DFT results

Within r²SCAN+rVV10, cubic rocksalt (B1) GaN with 16.7% erbium substitution on the cation sublattice (stress-free, one quasi-random Ga40Er8N48 cell) is found to have an average QTAIM atomic charge of Ga of 1.67 e, an average QTAIM atomic charge of Er of 1.98 e and an average QTAIM atomic charge of N of -1.72 e. Within RPBE on rescaled rev-vdW-DF2 geometries, zinc incorporated at one Si lattice site 4.1 Å beneath the NbSi2(10-12) surface (Si-terminated) (remark: the same calculation in rev-vdW-DF2 missed its lab check on pure metals) is found to have a formation energy of substitutional Zn on the Si site (referenced to the elemental solids) of 1.16 eV. Substitutional Au next to substitutional C in diamond cubic Si (space group Fd-3m) (charge 0, spin 1/2, about Cs symmetry, nucleus: Si with 4 Si at 2.35 to 2.38 Å, 7.63 Å from the atom with the most spin, mean of 2 alike) was studied in DD-PBE0 on HSE06 geometries (remark: the isotropic part lacks core polarization), where its isotropic ²⁹Si hyperfine parameter A_iso equals -11.5 MHz and its anisotropic ²⁹Si hyperfine constant b (A∥ = a + 2b) equals -2.08 MHz. Within hybrid DFT (HSE06), Zr replacing Hf in baddeleyite-type HfO2 (charge -1, spin 1/2, about C1 symmetry, nucleus: Hf with 7 O at 2.06 to 2.25 Å, 3.41 Å from the atom with the most spin) is found to have a site spin magnetisation (Voronoi-cell integration) of 0.027 electrons, a s-orbital spin population in the atom's PAW sphere of 0.001 electrons and a d-projected spin magnetization within the atom's PAW sphere of 0.026 electrons. Within HSE06 + Boltzmann transport with a constant mean free path, hcp Ca (r2SCAN structure) (remark: not checked against measurements) is found to have a transverse ordinary magnetoresistance Δρ/ρ0 (three-axis mean, B × mean free path = 100 T·nm) of 3.3 %, a transverse ordinary magnetoresistance Δρ/ρ0 (three-axis mean, B × mean free path = 1000 T·nm) of 78 %, an orbital Δρ/ρ (B ∥ I, three-axis average, Bℓ = 100 T nm) of 1.7 % and an orbital Δρ/ρ (B ∥ I, three-axis average, Bℓ = 1000 T nm) of 35 %. The etch step (*N)2(*NH)Si(NH2) + H2O(g) → (*N)2(*NH)Si(OH) + NH3(g) (H2O replacing NH2) on β-Si3N4 (0001) slab with 6.0 surface NH2 and 6.0 surface NH per square nanometer (1.50 nm² cell) was studied in r²SCAN+rVV10 (remark: this method missed its lab check on barriers), where its E(TS) − E(adsorbed state) equals 1.57 eV, its ΔETS (relative to the separated reactants) equals 1.12 eV and its Ea,rev (from the adsorbed products) equals 2.13 eV. Within DFT (r2SCAN), an O atom (neighbours Ga at 1.90 Å (which has 4 O), Ga at 1.91 Å (4 O), Zn at 2.06 Å (4 O); 2.42 Å from the defect) at interstitial H (charge 0; as H on metal; nearest metals Zn at 1.6 Å, In at 2.0 Å, Zn at 2.5 Å, Zn at 2.7 Å and Ga at 3.0 Å) in amorphous InGaZnO4 (remark: a learned potential made the glass; the structure isn't a minimum in HSE06; this form is never the stable one in HSE06) is found to have a s-orbital spin population in the atom's PAW sphere of 0.004 electrons and an atomic p spin population (PAW sphere) of 0.110 electrons. Within DFT (r2SCAN), an O vacancy defect in rutile SnO2 (space group P42/mnm) (charge 0, atom: Sn with 5 O at 2.06 to 2.07 Å, 2.0 Å from the defect) (remark: the vacancy's electrons may be shared out unevenly) is found to have a QTAIM atomic charge of Sn in the ground state of 2.22 e and a shift in the QTAIM atomic charge of Sn from its value in the defect-free crystal of -0.36 e. one Au atom on free-standing pristine monolayer 1H-MoS2, at 6% biaxial tension was studied in RPBE on r²SCAN+rVV10 geometries (remark: the same calculation in r2SCAN+rVV10 missed its lab check), where its Eb at the lowest-energy site, relative to the free atom (positive = bound) equals 0.31 eV and its energy at the penetration transition state, referenced to the free atom equals 2.11 eV. the gas-phase dissociative ionization e⁻ + GeH3Ph → GeH2Ph⁺ + H + 2 e⁻ was studied in B2GP-PLYP-D3(BJ)//ωB97X-D3(BJ) (remark: not checked against measurements), where its 0 K thermochemical limit for the reaction equals 10.15 eV. Within scalar-relativistic LDA, an isolated pair of neutral Fe and As atoms (lowest electronic state found, head-on collision, by centre-of-mass energy) (remark: not checked against measurements) is found to have a closest-approach distance at 1000 eV of 0.548 Å and a closest-approach distance at 3000 eV of 0.3862 Å. Within B2GP-PLYP-D3(BJ)//ωB97X-D3(BJ), the gas-phase dissociative electron attachment e⁻ + Hthd → thd + H⁻ (parent molecule: 2,2,6,6-tetramethyl-3,5-heptanedione (enol), thd: the neutral radical of the 2,2,6,6-tetramethyl-3,5-heptanedionato ligand) (remark: not checked against measurements) is found to have a 0 K thermochemical limit for the reaction of 3.65 eV. Within RPBE ΔSCF on r²SCAN+rVV10 geometries, a Xe atom (no bond to the surface) of reacted XeF2 (split into Xe (with no bond to the surface) and 2 × F (on Cu)) on bare Cu(111) (coverage 1.14 per nm²) (remark: not checked against measurements; other products may be lower) is found to have a shift in Xe 3d5/2 core ionisation energy (binding energy plus adsorbate-free surface work function) relative to xenon attached to 2 F in XeF2 gas of -4.75 eV. N-doped amorphous In-Ga-O (one N_O, In:Ga = 1:5) (at an O site originally bonded to Ga at 1.83 Å, Ga at 1.85 Å, In at 2.13 Å, Fermi level at the conduction band minimum, against ½N2 and ½O2) was studied in HISS (remark: a learned potential made the glass; not checked against measurements, and a related check on crystals missed; a single hole may be bound too weakly; one site in one model), where its formation energy of the defect in the 0 charge state equals 4.65 eV. Cl-doped amorphous In-Ga-O (one Cl_O, In:Ga = 1:2) (at an O site originally bonded to Ga at 1.88 Å, Ga at 1.94 Å, Ga at 2.03 Å, Ga at 2.07 Å) was studied in HISS (remark: a learned potential made the glass; not checked against measurements; one site in one model; includes a lasting rearrangement of the glass), where its (-1/+1) level's depth below the conduction band minimum equals -0.18 eV. An In atom (bonded to 5 O at 2.08 to 2.28 Å) in a-In–Ga–Zn–O with cation ratio In:Ga:Zn = 4:1:1 (defect-free, quenched sample 2) was studied in DFT (r2SCAN) (remark: such values missed their lab check, which had only other elements; a learned potential made the glass; the sign means little, as η is near 1), where its QCC C_Q for In-115 equals -158 MHz and its quadrupolar asymmetry equals 0.98. gaseous Ga(PH3) (name: (phosphine)gallium) was studied in ωB97M-V without VV10//ωB97X-D3(BJ), where its permanent dipole moment equals 1.90 D. polar orthorhombic (Pca21) ZrO2 with Ge on 6.25% of the cation sites ((111) film at -2% biaxial strain, one quasi-random Zr30Ge2O64 cell, uniform polarization reversal with oxygen crossing the cation planes, through Pbcm) was studied in DFT-PBEsol (remark: not checked against measurements), where its switching barrier Eb equals 117.5 meV per formula unit, its ΔE(reversed − initial), same dopant site occupancy equals -11.0 meV per formula unit and its half the switched polarization along c equals 74.0 μC/cm2. Within CCSD(T)//ωB97X-D3(BJ), gas-phase negative ion formation via e⁻ + HfHF3 → HfF3 + H⁻ (remark: not checked against measurements) is found to have a 0 K thermochemical limit for the reaction of 2.68 eV. Within DFT (r2SCAN), Cr replacing Ti in TiSi2 (space group Fddd) (with a the shortest axis and c the longest) is found to have a point-defect relaxation volume from a 192-site supercell calculation of -7.9 Å³, a shortest defect–Si distance of 2.49 Å and a Bader charge on the Cr point-defect atom of 0.50 e. Within DFT (r2SCAN), an O atom (bonded to 4 In; to 3 In without the defect; 2.98 Å from the defect) at an O vacancy holding one H (charge +1; as H on metal; the missing O was bonded to 1 In and 2 Ga; nearest metals Ga at 1.7 Å, In at 2.2 Å, Ga at 2.8 Å, In at 3.4 Å and Ga at 3.6 Å) in In-Ga-O in the amorphous phase (In:Ga at. ratio 1:1) (remark: not checked against measurements; a learned potential made the glass; includes a lasting rearrangement of the glass; without the cell's charged background, about 0.2 eV higher per unit of positive charge; with the core hole its sign may differ) is found to have a ΔEB(O 1s, initial state) with respect to the pristine-film O average of -0.07 eV and an initial-state O 1s core-level shift (CLS) from the same atom's binding energy in the pristine structure of 0.30 eV. Within r²SCAN ΔSCF, Mg replacing Ga next to a H interstitial defect in monoclinic Ga2O3 (charge 0, on the Ga site with 6 O at 1.94 to 2.07 Å, atom: Mg with 6 O at 1.97 to 2.19 Å, part of the defect) (remark: such values missed their lab check, which had only other elements; the frozen core may make Mg's shifts 10 to 20% too large) is found to have a Mg 2p XPS chemical shift vs. Mg on the Ga site (q = -1) of 0.74 eV, an initial-state contribution to the Mg 2p core-level shift relative to substitutional Mg on the Ga site in charge state -1 of 0.70 eV and a final-state screening term in ΔEB(Mg 2p) relative to Mg_Ga(q = -1) of 0.04 eV. Within ωB97M(2) with measured sublimation enthalpies, the reaction 2 MoOF4(g) + 6 HI(g) → Mo(s) + MoO2F2(g) + 3 I2(g) + 6 HF(g) (remark: the same calculation in ωB97M-V missed its lab check) is found to have a heat of reaction at 298 K (ΔH) of 1.22 eV. the reaction Ru(CH2CHCHCH2)(CO)3(g) + 3/4 CH3CH2OH(g) → Ru(s) + 1/4 CH2CHCHCH2(g) + 3/4 CH3CHO(g) + 3 CH2CO(g) was studied in rev-vdW-DF2 (remark: this method missed its lab check, putting depositions too far uphill), where its ΔE_rxn (electronic) equals 3.19 eV, its ΔG at 200 °C with each gas at 1 bar equals 1.13 eV, its ΔG at 300 °C with each gas at 1 bar equals 0.76 eV and its ΔG at 400 °C with each gas at 1 bar equals 0.39 eV.